Calculated properties

Compound	Symmetry	experiment	Functional	Calculated density [g/cm3]	Mean NN distance [Å]	Cell parameter a [Å]	c [Å]	Mean distance between the boron site and the 4 closest atoms [Å]
w-boron nitride	P63mc	density = 3.47 g/cm³ (wurtzite, calculated from X-ray data), a = 2.55 Å (wurtzite, 300 K)	DFT-PBEsol	3.501	1.560	2.543	4.205	1.564